[Boltzmann equation in r2SCAN+rVV10] CaCd3Se4 (P-43m): Wigner coherence term as a fraction of the total lattice thermal conductivity at 300 K (r2SCAN, Boltzmann transport) = 5.00 %, κ_L anisotropy (max/min) at 300 K from the r²SCAN phonon BTE = 1.00, smallest eigenvalue of the κ_L tensor at 300 K (r2SCAN-BTE) = 2.23 W/mK, mean ratio of phonon line width to phonon frequency at 300 K (DFT-BTE, r2SCAN) = 2.80 %, average lattice thermal conductivity at 300 K (r2SCAN+rVV10) = 2.23 W/mK